rev-vdW-DF2 run on step with initial state CN* and final state C* + N* on Ir (100) (remark: this method missed its lab check) finished: reaction barrier measured from the adsorbed reactant = 1.54 eV